[DD-r²SCANH with spin-orbit coupling] Mg2BaO3 in Immm: calculated band gap = 6.05 eV
[r²SCAN] Pt4BaAs6 in C2/c: magnetic moment = 0.00 μB per atom